Computed values

With binary-encounter-Bethe (BEB) theory on G0W0 levels//ωB97X-D3(BJ), we obtain for gaseous SeCl(SH) (name: chloro(sulfanyl)selenium) (remark: this method missed its lab check) a peak total electron-impact ionization cross section of 12.1 Å². Calculations on an O atom (bonded to 1 In and 3 Zn; 3.50 Å from the defect) at interstitial H (charge +1; as a hydroxyl; nearest metals Zn at 2.4 Å, Zn at 2.5 Å, Zn at 2.7 Å, In at 2.8 Å and Zn at 3.0 Å) in a-In-Zn-O (cation ratio In:Zn = 1:3) with LAK on r2SCAN geometries (remark: such values missed their lab check; a learned potential made the glass) yield a quadrupole coupling C_Q of ¹⁷O of -1.71 MHz. Calculations on a Zn atom (bonded to 4 O; 3.34 Å from the defect) at interstitial H (charge +1; as a hydroxyl; nearest metals Zn at 2.5 Å, Zn at 2.6 Å, Zn at 2.6 Å, Zn at 2.7 Å and Zn at 2.7 Å) in a-Ga-Zn-O (cation ratio Ga:Zn = 1:5) with r2SCAN meta-GGA (remark: such values missed their lab check; a learned potential made the glass; includes a lasting rearrangement of the glass; the sign means little, as η is near 1) yield a quadrupole coupling C_Q of ⁶⁷Zn of -17.6 MHz and a field-gradient asymmetry η of 0.93. Calculations on the second intermediate for Si-N bond breaking in wet etching of silicon nitride by aqueous H<sub>2</sub>PO<sub>4</sub>⁻ (cluster model Si(NH<sub>2</sub>)<sub>2</sub>(OH)-N(SiH<sub>3</sub>)<sub>2</sub>) (3 further explicit waters, etchant at 1 mol/L, associative path; at this point: adduct) with ωB97M-V/SMD//B3LYP-D4 yield a Si-N Wiberg bond order (bond to the leaving group) of 0.66, an intrinsic atomic orbital charge on the central Si of 1.75 e and an intrinsic atomic orbital charge on the leaving N of -1.34 e.